Formula & Space group & Theory & Density of states within about 0.2 eV of the Fermi level [states/eV per atom] & Mean Fermi velocity [10⁵ m/s] \\
\hline
PbAl & R-3m & DFT-PBE & 0.474 & 12.34 \\